DFT results

Crystal; Symmetry; Functional; Remark; E_form [eV atom⁻¹]; lab value
CaSrSb₂O₂Se₃; Cm, no. 8; SevenNet-l3i5 (machine-learned potential); -; -1.50; -
Pt2CuZn; I4/mmm; hybrid DFT (HSE06); doubtful: it includes the strain energy of another functional's geometry; -0.49; -
Mn₃B₂; P4/mbm, no. 127; AM05; doubtful: it includes the strain energy of another functional's geometry; -0.47; -
NiCu₃TeSe₃; R3m, no. 160; DFT (LDA); doubtful: it includes the strain energy of another functional's geometry; -0.06; -
Ga₄BaO₇; Pmn2₁, no. 31; DFT (r2SCAN); -; -2.28; -
ordered Ni₃Si₀.₅Ge₀.₅; Fm3̄m, no. 225; r2SCAN+rVV10; doubtful: it includes the strain energy of another functional's geometry; -0.36; -
CsReCl6; R-3; DFT (LDA); doubtful: it includes the strain energy of another functional's geometry; -1.29; -
BaYCo4P4; P4/mmm; DFT-PBEsol; -; -1.02; -
MoTaV₂S₈; Imm2, no. 44; r2SCAN+D3(BJ); doubtful: it includes the strain energy of another functional's geometry; -1.12; -
RuHf₆S; P1̄, no. 2; DFT (r2SCAN); -; -0.46; -
Sr₂OTe; Cmcm, no. 63; MACE-MPA-0 (machine-learned potential); -; -2.24; -
UNa₄O₅; I4/m, no. 87; DFT (r2SCAN); -; -2.53; formation enthalpy -2456.6 kJ/mol (298.15 K, weighted average, selected value, solution calorimetry)
CsO3Cl; R3m; SevenNet-0 (machine-learned potential); -; -0.80; formation enthalpy -411.7 kJ/mol (298.15 K)
InZn₂Au₂; I4/mmm, no. 139; optB88-vdW; doubtful: it includes the strain energy of another functional's geometry; -0.17; -
ScLiF₄; I4₁/a, no. 88; hybrid DFT (HSE06); -; -3.80; -
Al₄NiPt₂Cu; Pmmm, no. 47; DFT-PBEsol; -; -0.70; -
FeSc₃C₄; Immm, no. 71; DFT (r2SCAN); -; -0.57; -
PdNiPt₂Zr₄; Pm, no. 6; SevenNet-l3i5 (machine-learned potential); -; -0.83; -
ordered HfTaTe₀.₇₅Se₀.₂₅; I4mm, no. 107; MACE-MPA-0 (machine-learned potential); doubtful: it includes the strain energy of another functional's geometry; -0.54; -
Ir₅Ta₃; Pbam, no. 55; DFT-PBEsol; -; -0.59; -
B₃AlNAs₂P; Amm2, no. 38; hybrid DFT (HSE06); -; -0.28; -
Al₃RhMg₃Si₂; P6̄2m, no. 189; OFR2; doubtful: it includes the strain energy of another functional's geometry; -0.33; -
AlMo₆Ti₂; C2/m, no. 12; DFT (LDA); doubtful: it includes the strain energy of another functional's geometry; -0.12; -
In4SbP3; P-43m; MACE-MPA-0 (machine-learned potential); -; -0.17; -
Sr₃SiO₅; P4/ncc, no. 130; MACE-MPA-0 (machine-learned potential); -; -3.10; -
WNb₂TaTe₈; Imm2, no. 44; PET-OMat-S (machine-learned potential); doubtful: it includes the strain energy of another functional's geometry; -0.33; -
ScRuIn; P-62m; PET-MAD-S 1.6 (machine-learned potential); -; -0.40; -
MoNbSe4; Pmma; rVV10; -; -0.69; -
Zn₂Ag₂Ba; I4/mmm, no. 139; TM; doubtful: it includes the strain energy of another functional's geometry; -0.09; -
Mo₃Ta₂; P4/mmm, no. 123; r2SCAN+SOC; doubtful: it includes the strain energy of another functional's geometry; -0.18; -
MoZrTi₂SeS₇; Cm, no. 8; rVV10; -; -1.24; -
TiNi₆Si₂Ge₂; Amm2, no. 38; r2SCAN-L; doubtful: it includes the strain energy of another functional's geometry; -0.42; -